a-InGaZnO4, Zn atom (bonded to 4 O; 2.67 Å from the defect) at an O vacancy holding two H (charge +2; as one H on metal and a hydroxyl; the missing O was bonded to 3 In and 1 Zn; nearest metals In at 2.0 Å, In at 2.3 Å, In at 2.4 Å, Zn at 2.4 Å and Zn at 3.0 Å)
functional: DFT (r2SCAN)
remark: such values missed their lab check; a learned potential made the glass; the sign means little, as η is near 1
zinc-67 quadrupolar coupling C_Q: 14.8 MHz
electric field gradient asymmetry parameter: 0.97

hydroxylated α-cristobalite SiO2(101) (single silanols, 4.9 OH/nm²), band of the rock of NH2 bonded to Mo (one mode per cell) at the reacting site after the step O-MoCl4* + NH3 → O-MoCl3(NH2)* + HCl (earlier: MoCl5 binds at O-H and loses Cl as HCl), 1.6 nm² cell
functional: rev-vdW-DF2
remark: not checked against measurements; the product may have lower forms
absolute IR intensity A per cell (E-field perpendicular to the surface): 1.0 km/mol

bare Ru(0001), tricarbonyl(1,3-cyclohexadiene)ruthenium adsorbed on a full inhibitor layer of butanal (bound by butanal → C4H7O* + ½ H2; 3.8 per nm²), 1.57 nm² cell
functional: transition-state theory on r2SCAN+rVV10
remark: not checked against measurements; with estimated vibrations
kB T² d ln k_des/dT for molecular desorption at 250 °C: 0.64 eV
log10(A_des / s⁻¹) for molecular desorption at 250 °C: 18.1
log10 of the rate constant for non-dissociative desorption in s⁻¹ at 150 °C: 10.4
log10 of the rate constant for non-dissociative desorption in s⁻¹ at 250 °C: 11.9
log10 of the rate constant for non-dissociative desorption in s⁻¹ at 350 °C: 12.8

amorphous HfO2 with 6.7 OH per nm², dimethylbis(methylcyclopentadienyl)hafnium adsorbed on a full inhibitor layer of butanethiol (bound by BuSH + OH* → C4H9S* + H2O; 3.3 per nm²), less one molecule per cell,, 1.19 nm² cell
functional: rev-vdW-DF2//r2SCAN+rVV10
remark: not checked against measurements; one patch of a glass that a learned potential made
ΔE_ads for the molecularly adsorbed state (negative = stable): -0.83 eV